In2Se5 (C2/m); r2SCAN+rVV10; shear modulus μ: 13 GPa; elastic modulus (E): 33 GPa
Zn3CrN4 (Pmn21); r²SCAN; shear modulus μ: 69 GPa; elastic modulus (E): 182 GPa
Tm3Ru (Pnma); r²SCAN; shear modulus μ: 33 GPa; elastic modulus (E): 85 GPa
ScSnO2 (R-3m); r²SCAN; shear modulus μ: 58 GPa; elastic modulus (E): 151 GPa
beta-CdP2 (P43212); r2SCAN+rVV10; shear modulus μ: 29 GPa; elastic modulus (E): 77 GPa
Sc4TiN5 (I4/m); r²SCAN; shear modulus μ: 179 GPa; elastic modulus (E): 426 GPa
Mn5SiB2 (I4/mcm); r²SCAN; shear modulus μ: 135 GPa; elastic modulus (E): 318 GPa
NaCd (Fd-3m); r²SCAN; shear modulus μ: 11 GPa; elastic modulus (E): 29 GPa
Lu2MnTiO6 (P21/c); r2SCAN+U; shear modulus μ: 78 GPa; elastic modulus (E): 204 GPa
MnCo5 (P-3m1); r²SCAN; shear modulus μ: 102 GPa; elastic modulus (E): 259 GPa
C15 Laves phase BaRh2; r²SCAN; shear modulus μ: 31 GPa; elastic modulus (E): 85 GPa
Mn3P (I-4); r²SCAN; shear modulus μ: 62 GPa; elastic modulus (E): 147 GPa
W7Cr (R-3m); r²SCAN; shear modulus μ: 154 GPa; elastic modulus (E): 396 GPa
FeCoSi (P-3m1); r²SCAN; shear modulus μ: 123 GPa; elastic modulus (E): 316 GPa
Rh3Se8 (R-3); r²SCAN; shear modulus μ: 54 GPa; elastic modulus (E): 135 GPa
Hf2CAs (P63/mmc); r²SCAN; shear modulus μ: 120 GPa; elastic modulus (E): 295 GPa
MgCd3Se4 (I-42m); r²SCAN; shear modulus μ: 16 GPa; elastic modulus (E): 43 GPa
Pt2PdSi (C2/m); r²SCAN; shear modulus μ: 60 GPa; elastic modulus (E): 163 GPa
MoO2 (Pnma); r2SCAN+U; shear modulus μ: 78 GPa; elastic modulus (E): 205 GPa
ScTe2 (P-3m1); r2SCAN+rVV10; shear modulus μ: 6 GPa; elastic modulus (E): 16 GPa
HoFe4Ge2 (P42/mnm); r²SCAN; shear modulus μ: 30 GPa; elastic modulus (E): 84 GPa
Nb2MoO6 (P2/c); r2SCAN+U; shear modulus μ: 90 GPa; elastic modulus (E): 232 GPa
Nd4OS4Cl2 (Cmc21); r2SCAN+rVV10; shear modulus μ: 28 GPa; elastic modulus (E): 76 GPa
CaCu3Sn4O12 (Im-3); r2SCAN+U; shear modulus μ: 97 GPa; elastic modulus (E): 250 GPa
Zr3Al3C5 (P63/mmc); r²SCAN; shear modulus μ: 166 GPa; elastic modulus (E): 392 GPa; vs experiment: shear modulus 157 GPa (ceramic), Young's modulus 374 GPa (ceramic)
Y3Mg2Os (Cmmm); r²SCAN; shear modulus μ: 32 GPa; elastic modulus (E): 80 GPa
HfGe2O6 (P42/mnm); r²SCAN; shear modulus μ: 128 GPa; elastic modulus (E): 326 GPa
Sr4LaTi5O15 (C2/m); r2SCAN+rVV10; shear modulus μ: 119 GPa; elastic modulus (E): 296 GPa
MnPt5 (P4/mmm); r²SCAN; shear modulus μ: 85 GPa; elastic modulus (E): 228 GPa
alpha-Mg2C3; r²SCAN; shear modulus μ: 49 GPa; elastic modulus (E): 127 GPa
Li2RuO3 (C2/m); r²SCAN; shear modulus μ: 81 GPa; elastic modulus (E): 202 GPa
Gd7Ir2Se2 (Imm2); r²SCAN; shear modulus μ: 24 GPa; elastic modulus (E): 65 GPa